Calculated properties

When Rb2TlI3 (Immm) (+1.5% biaxial strain in the (001) plane) is calculated with PBEsol, the calculated direct band gap is 3.251 eV. When Ni4TeS3 (Pm) is calculated with r2SCAN+rVV10, the mean first-shell distance ⟨R⟩ for the Ni site is 2.333 Å. We ran GW (G0W0 from PBEsol) on fluorine (F) (P63/m) (pressurized to 2 GPa) and found that its calculated direct band gap is 10.29 eV. We ran PBEsol on Zn3MgHg2S6 (Cm) (remark: without LO-TO splitting) and found that its highest phonon wavenumber at q = 0 (without LO–TO splitting) is 356 1/cm.